DFT results

Calculations on Ac1 K2 Pu1 Se4 (space group P2/m, monoclinic) with r2SCAN+rVV10 yield a potassium 3p occupation number per atom of 6.0, a barycentre of the filled part of the K 3p band referenced to the valence band edge E_v of -13.83 eV, an actinium 6d occupation number per atom of 1.8, an actinium 5f occupation number per atom of 0.4, a barycentre of the filled part of the Ac 5f band referenced to the valence band edge E_v of -2.59 eV and a plutonium 6d occupation number per atom of 2.0. With r²SCAN, we obtain for Ag2 In1 Sr6 (space group Immm, orthorhombic) a silver 4d occupation number per atom of 9.9, a normalized first moment of the occupied Ag 4d projected density of states about E_F of -5.02 eV, an indium 5s occupation number per atom of 1.7, a normalized first moment of the occupied In 5s projected density of states about E_F of -4.90 eV, an indium 5p occupation number per atom of 3.6 and a normalized first moment of the occupied In 5p projected density of states about E_F of -0.83 eV. With r²SCAN, we obtain for Mg7In6 (space group R-3m) an indium 5s occupation number per atom of 1.5, a normalized first moment of the occupied In 5s projected density of states about E_F of -4.91 eV, an indium 5p occupation number per atom of 2.5 and a normalized first moment of the occupied In 5p projected density of states about E_F of -2.83 eV. With r²SCAN, we obtain for ScRh6Sb4 (space group P-6m2) a scandium 3d occupation number per atom of 1.7, a normalized first moment of the occupied Sc 3d projected density of states about E_F of -2.32 eV, a rhodium 4d occupation number per atom of 8.5, a normalized first moment of the occupied Rh 4d projected density of states about E_F of -2.69 eV, an antimony 5s occupation number per atom of 1.5 and a normalized first moment of the occupied Sb 5s projected density of states about E_F of -10.69 eV. With r²SCAN, we obtain for Au1 C1 Ir1 La2 (space group P4/mmm, tetragonal) a lanthanum 5d occupation number per atom of 2.0, a normalized first moment of the occupied La 5d projected density of states about E_F of -2.76 eV, a lanthanum 4f occupation number per atom of 0.2, a normalized first moment of the occupied La 4f projected density of states about E_F of -2.34 eV, an iridium 5d occupation number per atom of 7.6 and a normalized first moment of the occupied Ir 5d projected density of states about E_F of -3.11 eV. Calculations on Ag1 Ca1 In5 (space group P4/mmm, tetragonal) with r²SCAN yield a silver 4d occupation number per atom of 9.7, a normalized first moment of the occupied Ag 4d projected density of states about E_F of -5.69 eV, an indium 5s occupation number per atom of 1.3, a normalized first moment of the occupied In 5s projected density of states about E_F of -5.33 eV, an indium 5p occupation number per atom of 2.1 and a normalized first moment of the occupied In 5p projected density of states about E_F of -3.05 eV. With r2SCAN+rVV10, we obtain for Cs3 Rb3 Se4 Te2 (space group P-62m, hexagonal) a tellurium 5p occupation number per atom of 4.8, a barycentre of the filled part of the Te 5p band referenced to the valence band edge E_v of -1.37 eV, a selenium 4p occupation number per atom of 4.8 and a barycentre of the filled part of the Se 4p band referenced to the valence band edge E_v of -1.68 eV. Calculations on Bi1 Cl6 Mg1 Na1 (space group P-31c, trigonal) with r2SCAN+rVV10 yield a bismuth 6s occupation number per atom of 2.0, a barycentre of the filled part of the Bi 6s band referenced to the valence band edge E_v of -8.63 eV, a bismuth 6p occupation number per atom of 1.8, a chlorine 3p occupation number per atom of 5.6 and a barycentre of the filled part of the Cl 3p band referenced to the valence band edge E_v of -1.67 eV.